First-principles data

r2SCAN on r2SCAN+rVV10 geometries predicts that a surface Zr atom (bonded to 6 O, and to Cl of the adsorbate; 1.3 Å below the adsorbate-free surface's top heavy atom; one of 2 alike) beside reacted Cl2 (split into Cl (on O) and Cl (on Zr)) on clean monoclinic ZrO₂(1̄11) slab (coverage 0.75 per nm²) (remark: other products may be lower) has an atoms-in-molecules (AIM) charge on Zr in the ground state of 2.62 e, a Bader charge on core-ionised Zr, counting the hole's positive charge of 2.65 e and a range of initial-state Zr 3d5/2 core-level shifts among like atoms (max − min) of 0.21 eV.